Computed values

Task: estimate the HSE06 result for Sc substituting for Zr in Hf3Zr2Ge3 (P63/mcm) (1 in 8).
Answer: electronic DOS in a window of about ±0.4 eV centered on the Fermi energy 0.369 states/eV per atom